Calculated properties

| compound | space group | case | theory | remark | result |
|---|---|---|---|---|---|
| alpha-Ga$_2$O$_3$ | No. 167 | sulfur substituting for oxygen (S$_{O}$) | G₀W₀@r²SCAN + r²SCAN relaxation energies | an unsure finite-size correction; the host's gap may be too narrow; not converged with the cell's size; not checked against measurements | transition level above valence band (+5/+4) 1.48 eV; transition level above valence band (+4/0) 1.95 eV |
| amorphous indium gallium zinc oxide with an atomic ratio of In:Ga:Zn = 3:1:1 | - | O atom (bonded to 2 In and 1 Ga; 2.45 Å from the defect) at an O vacancy with one H 2.2 Å away (charge -1; as H on metal; the missing O was bonded to 2 In and 1 Zn; the metals nearest to the vacant site are In at 1.6 Å, Zn at 1.7 Å, In at 2.4 Å, Ga at 3.3 Å and In at 3.5 Å) | HSE06 on r²SCAN geometries | such values missed their lab check; a learned potential made the glass; it may ionize in a larger cell; metals trap two of the electrons, and in HSE06 such forms are almost never as stable as charge +1 | quadrupole coupling C_Q of ¹⁷O 5.53 MHz |